With MS-PBEl, we obtain for Ba4Pd8As4BiSb3 (space group Amm2, no. 38) (remark: doubtful: it includes the strain energy of another functional's geometry) an energy of mixing from BaPd2AsSb and BaPd2AsBi in the I4/mmm structure of 0.318 meV/atom.